Simulation summary

Calculations on Al<sub>2</sub>BiLaO<sub>6</sub> (P4<sub>2</sub>/mcm) with PBEsol+D3 (remark: doubtful: it includes the strain energy of another functional's geometry) yield a configurational energy (I-42m ordering taken as zero) of 1.560 meV per atom.
With PBE+U, we obtain for O<sub>6</sub>PbSrTi<sub>2</sub> (P4/mmm) (ordered, space group P4/mmm, 33% unlike pairs) (remark: doubtful: it includes the strain energy of another functional's geometry) a configurational energy (I-42m ordering taken as zero) of 1.184 meV per atom.